DFT results

When Ta substituting for Sn in Cd2SnSiAs4 [I-4] (1 in 4) is calculated with r2SCAN, the net μ$_{spin}$ per cell is 1 Bohr magnetons and the highest spin magnetic moment among all atomic sites is 0.621 Bohr magnetons.

We ran PBEsol on monoclinic Sc$_5$TiAs$_6$ [C2/m, #12] and found that its V/N is 19 Å³/atom.

We ran PBEsol on orthorhombic Al$_4$InP$_2$Sb$_3$ [Imm2, #44] and found that its electron band mass is 0.39 m0.

We ran PET-OMAD-S (machine-learned potential) on a Ta-on-Ti substitution in tetragonal Ti$_2$Ni$_2$Ag [P4/mbm, #127] (on 1 of 12 sublattice sites) and found that its energy of substitution is 0.6 eV.

We ran r2SCAN+D3(BJ)-ATM+SOC on a Hg-on-Zn substitution (next to 2 Ge and 1 Zn) in orthorhombic La$_2$Zn$_3$Ge [Pmm2, #25] (on 1 of 12 sublattice sites) and found that its density of states within about 0.4 eV of the Fermi energy is 0.745 states/eV per atom.

When a (11$\bar{2}$0)-cut slab of BaMoF$_6$ (thickness ≈ 11 Å, indices referred to the ordered cell) is calculated with HSE06, the ionisation energy is 6.8 eV.

We ran rVV10 on a Cl-on-Se substitution (site 1 of 2) in trigonal Sn$_3$S$_4$Se$_2$ [P3m1, #156] (on 1 of 14 sublattice sites) (remark: doubtful) and found that its energy of substitution is -1.2 eV.

We ran MACE-MPA-0 (machine-learned potential) on tetragonal AuAg$_2$Sn [I$\bar{4}$m2, #119] and found that its elastic stiffness coefficient c$_{44}$ is 18.91 GPa, its Poisson's ratio (Voigt–Reuss–Hill average) is 0.420, its polycrystalline P-wave velocity is 2.830 km s⁻¹, its speed of sound (shear waves, polycrystal) is 1.049 km s⁻¹ and its elastic Debye temperature θ$_D$ is 131.8 K.

We ran PET-OMat-S (machine-learned potential) on a tetragonal Sc$_5$Zn$_4$Al(110) slab [P4/mmm, #123] (slab thickness = 9.3 Å) and found that its E$_{surf}$ is 1.2 J m⁻².

When a neutral missing Y atom (site 1 of 2) in tetragonal Y$_8$Si$_5$As [I$\bar{4}$, #82] (relative to the pure elements, supercell of 28 atoms) is calculated with LDA (remark: doubtful: it includes the strain energy of another functional's geometry), the ΔE$_f$ is 3.2 eV.

When a trigonal BaOsFeO$_6$(11$\bar{2}$0) slab [P312, #149] (slab thickness = 10.2 Å) is calculated with PBEsol (remark: doubtful), the E$_{surf}$ is 0.7 J m⁻².

We ran HSE06 on Ca2MnAlO5 [Ima2] and found that its density of states within about 0.4 eV of the Fermi energy is 0.003 states/eV per atom and its highest spin magnetic moment among all atomic sites is 3.443 Bohr magnetons.